m-ZrO2, molybdenum incorporated on the zirconium sublattice, charge 0, spin 1, about C1 symmetry, nucleus: O with 1 Mo at 2.05 Å and 2 Zr at 2.06 to 2.13 Å, 2.05 Å from the atom with the most spin by r2SCAN on HSE06 geometries => quadrupole coupling eQVzz/h of ¹⁷O -2.84 MHz, net spin on the atom (in its Voronoi cell) 0.077 electrons
alpha-Al2O3, complex formed by yttrium incorporated on the aluminum sublattice and zinc incorporated on the aluminum sublattice, charge +2, spin 3/2, about C1 symmetry, nucleus: O with 3 Al at 1.90 to 1.96 Å, 2.81 Å from the atom with the most spin by r2SCAN on HSE06 geometries (remark: the ground state is unsure) => quadrupole coupling eQVzz/h of ¹⁷O -9.41 MHz, net spin on the atom (in its Voronoi cell) 0.612 electrons
HfO2 (space group Pca21), Si on Hf's site next to Ti on Hf's site, charge -3, spin 3/2, about C1 symmetry, nucleus: O with 1 Si at 1.67 Å, 1 Hf at 2.11 Å and 1 Ti at 2.20 Å, 2.2 Å from the atom with the most spin by HSE06 (remark: a state with opposed spins is lower; the ground state is unsure; the electron may be partly the host's own; the sign means little, as η is near 1) => quadrupole coupling eQVzz/h of ¹⁷O -2.95 MHz, field-gradient asymmetry η 0.93
HfSiO4 (space group I41/amd), La on Hf's site next to La on Hf's site, charge 0, spin 1, about C1 symmetry, nucleus: O with 1 Si at 1.65 Å and 1 Hf at 2.09 Å, with the most spin by r2SCAN on HSE06 geometries (remark: the defect's images may have set the spin's place) => quadrupole coupling eQVzz/h of ¹⁷O -7.82 MHz, net spin on the atom (in its Voronoi cell) 0.498 electrons